According to GGA-PBEsol, GaY<sub>8</sub>Sb<sub>3</sub>Te<sub>4</sub> [R-3m, no. 166] has a cell volume per atom of 28.1 Å³ per atom.
According to PET-MAD-S 1.6 (machine-learned potential), Ru<sub>5</sub>Nb<sub>3</sub>Ti<sub>2</sub> [P4/mmm, no. 123] ([001]–[110] shear strain: +1.5%) has a total energy per atom referenced to zero strain of 0.763 meV/atom and a shearing stress (τ) of 1.037 GPa.
Measurements on unstrained ZnO (P63mc) find an electron mass of 0.27 m_e (mean value). At the r²SCAN level, ZnO [P3m1] (+2.4% biaxial strain in the (0001) plane) shows an electron band mass of 0.18 m_e.
At the GGA-PBEsol level, Sn<sub>3</sub>In<sub>3</sub>SrBa<sub>2</sub>H<sub>3</sub> [R3, no. 146] shows a theoretical electronic band gap of 0.46 eV.
At the PET-OMat-S (machine-learned potential) level, RbCsTeSe [P3m1, no. 156] shows a G<sub>H</sub> of 5.27 GPa, a Young's modulus (Voigt–Reuss–Hill average) of 13.62 GPa, a second-order elastic constant C<sub>11</sub> of 21.05 GPa, a second-order elastic constant C<sub>12</sub> of 11.74 GPa, a second-order elastic constant C<sub>13</sub> of 5.58 GPa and a second-order elastic constant C<sub>33</sub> of 14.33 GPa.
According to PET-OMat-S (machine-learned potential), Ag<sub>2</sub>ScO<sub>4</sub> [I4<sub>1</sub>/a, no. 88] (+1% biaxial strain parallel to (001)) has a cell volume per atom of 12.0 Å³ per atom.
According to r²SCAN, filled skutterudite Os<sub>4</sub>LaAs<sub>12</sub> (3 GPa) has a DOS within ~0.4 eV of E<sub>F</sub> of 0.559 states/eV per atom.
According to r²SCAN+rVV10, NiIrMnTi [P4<sub>2</sub>/mmc, no. 131] has an E<sub>form</sub> of -0.58 eV atom⁻¹.